{"formula": "ZrPd6Al", "sg": "P4/mmm", "xc": "DFT (r2SCAN)", "zirconium 4d density of states at the Fermi energy per eV per zirconium atom": 0.23, "palladium 4d density of states at the Fermi energy per eV per palladium atom": 0.24, "aluminum 3p density of states at the Fermi energy per eV per aluminum atom": 0.11}
{"formula": "P2Zr", "sg": "P4/nmm", "xc": "DFT (r2SCAN)", "ε1 at 633 nm": 14, "imaginary part of the dielectric constant at a wavelength of 633 nm": 22}
{"formula": "CaO7Si2V", "sg": "C2", "xc": "r2SCAN+U", "ΔE_hull [meV atom⁻¹]": 56, "ρ [g/cc]": 3.49}
{"formula": "BiO10V5", "sg": "P1", "xc": "r2SCAN+U", "calculated band-gap energy [eV]": 0.13}
{"formula": "CoInLa2Zn", "sg": "P4/mmm", "xc": "DFT (r2SCAN)", "dNN(Co–Zn) [Å]": 2.38, "dNN(La–Co) [Å]": 2.59, "dNN(La–In) [Å]": 3.52}
{"formula": "AtBr2Sb", "sg": "C2/m", "xc": "r2SCAN shifted to the HSE06 gap+SOC", "589 nm refractive index along an indicatrix axis inclined at 37° to a": 2.79, "n (λ = 589 nm, E at 51° to c)": 3.77, "refractive index along the b axis at 589 nm": 4.08}
{"formula": "AgBr6Hg2Rb", "sg": "C2/c", "xc": "r2SCAN+rVV10", "per-atom electron population of the occupied Rb(4p) states": 6.0, "occupied Rb 4p band center relative to the valence band maximum [eV]": -9.46, "per-atom electron population of the occupied Ag(4d) states": 9.9, "occupied Ag 4d band center relative to the valence band maximum [eV]": -2.07, "per-atom electron population of the occupied Hg(5d) states": 10, "occupied Hg 5d band center relative to the valence band maximum [eV]": -6.01}
{"formula": "IrTe2", "sg": "Pa-3", "xc": "DFT (r2SCAN)", "ε1 at 633 nm": 14, "imaginary part of the dielectric constant at a wavelength of 633 nm": 7.9}
{"formula": "CuF6Pu", "sg": "P-1", "xc": "r2SCAN shifted to the HSE06 gap", "refractive index at 589 nm in a direction 51° from the b axis": 1.62, "589 nm refractive index along an indicatrix axis inclined at 27° to a": 1.64, "n (λ = 589 nm, E at 40° to c)": 1.70}
{"formula": "FeRuScTa", "sg": "P4mm", "xc": "DFT (r2SCAN)", "per-atom electron population of the occupied Sc(3d) states": 1.9, "band center ε_3d − EF of occupied Sc states [eV]": -2.04, "per-atom electron population of the occupied Ta(5d) states": 3.9, "band center ε_5d − EF of occupied Ta states [eV]": -3.05, "per-atom electron population of the occupied Fe(3d) states": 6.9, "band center ε_3d − EF of occupied Fe states [eV]": -1.71}
{"formula": "LaNi5Si3", "sg": "Cmcm", "xc": "DFT (r2SCAN)", "ρλ along the worst axis [×10⁻¹⁶ Ω m²]": 27.5}
{"formula": "Fe2LaO6Sr", "sg": "R32", "xc": "r2SCAN+U", "absolute value of the nuclear quadrupole coupling constant of lanthanum [MHz]": 25.7, "highest nuclear quadrupole resonance frequency of lanthanum [MHz]": 5.51, "Vzz at the Fe nucleus [×10²¹ V/m²]": 0.43, "asymmetry parameter η of the Fe EFG tensor": 0.00}
{"formula": "GeNi3", "sg": "Fm-3m", "xc": "DFT (r2SCAN)", "plasma frequency [eV]": 6.08, "√⟨v_F²⟩ [×10⁵ m/s]": 4.88, "interconnect figure of merit ρλ [×10⁻¹⁶ Ω m²]": 6.55}
{"formula": "BaAg2VSeS3", "sg": "P1", "xc": "DFT (r2SCAN)", "bulk-to-shear modulus ratio": 2.45, "longitudinal sound velocity [km s⁻¹]": 3.41, "transverse sound velocity [km s⁻¹]": 1.75, "average sound velocity [km s⁻¹]": 1.96, "T_Debye [K]": 202, "amorphous limit of the lattice thermal conductivity [W/(m K)]": 0.46}
{"formula": "CuRhSrZn", "sg": "R3m", "xc": "DFT (r2SCAN)", "Vzz at the Sr nucleus [×10²¹ V/m²]": -9.39, "asymmetry parameter η of the Sr EFG tensor": 0.00, "absolute value of the nuclear quadrupole coupling constant of strontium [MHz]": 69.2, "highest nuclear quadrupole resonance frequency of strontium [MHz]": 11.5, "Vzz at the Rh nucleus [×10²¹ V/m²]": 6.16, "asymmetry parameter η of the Rh EFG tensor": 0.00}
{"formula": "B3O6Tb", "sg": "C2/c", "xc": "r2SCAN shifted to the HSE06 gap", "n (λ = 589 nm, E at 16° to c)": 1.71, "589 nm refractive index along an indicatrix axis inclined at 52° to a": 1.76, "refractive index along the b axis at 589 nm": 1.78}
{"formula": "Lu2GeBr2", "sg": "R-3m", "xc": "r2SCAN+rVV10", "atomic volume [Å3/atom]": 26.9}
{"formula": "Lu2O3", "sg": "R-3c", "xc": "hybrid DFT (HSE06)", "calculated smallest valence-to-conduction band separation at the same k-point [eV]": 5.90, "calculated E_gap with SO coupling [eV]": 5.86, "calculated minimum vertical band gap in the presence of SOC [eV]": 5.86, "measured": "Lu2O3 (Ia-3): band gap 5.5 eV; Lu2O3 (cubic, Ia-3): band gap 5.8 eV"}
{"formula": "AgCl5LiY", "sg": "C2/c", "xc": "r2SCAN+rVV10 shifted to the HSE06 gap", "refractive index extrapolated to infinite wavelength": 1.77, "high-frequency dielectric constant ε∞": 3.13, "refractive index at 589 nm": 1.80, "long-wavelength birefringence": 0.050, "refractive-index anisotropy at 589 nm": 0.054, "Abbe's number": 39}
{"formula": "Mn3Ru", "sg": "Immm", "xc": "DFT (r2SCAN)", "C44 [GPa]": 53.2, "C55 [GPa]": 123, "C66 [GPa]": 127}
{"formula": "Cu5Mo", "sg": "P4/mmm", "xc": "DFT (r2SCAN)", "ρλ along the worst axis [×10⁻¹⁶ Ω m²]": 12.8}
{"formula": "Y3Rh4Zn4", "sg": "Immm", "xc": "DFT (r2SCAN)", "imaginary dielectric function ε2 (interband only) at 0.5 eV": 69, "imaginary dielectric function ε2 (interband only) at 0.75 eV": 54, "imaginary dielectric function ε2 (interband only) at 1 eV": 43, "imaginary dielectric function ε2 (interband only) at 1.25 eV": 38, "imaginary dielectric function ε2 (interband only) at 1.5 eV": 34, "imaginary dielectric function ε2 (interband only) at 2 eV": 28}
{"formula": "Rb2KNaCl4", "sg": "Imma", "xc": "r2SCAN+rVV10 shifted to the HSE06 gap", "direct optical absorption onset E_onset at 1 μm⁻¹ [eV]": 6.30, "calculated absorption onset energy minus bandgap [eV]": 0.01, "direct optical absorption onset E_onset at 10 μm⁻¹ [eV]": 7.08, "optical absorption coefficient for vertical transitions at a wavelength of 589 nm [per μm]": 0.00, "ideal solar cell efficiency η (thickness L = 0.5 μm, direct absorption) [%]": 0.0}
{"formula": "FeMnZr", "sg": "Pm", "xc": "DFT (r2SCAN)", "net magnetization [μB per atom]": 0.70}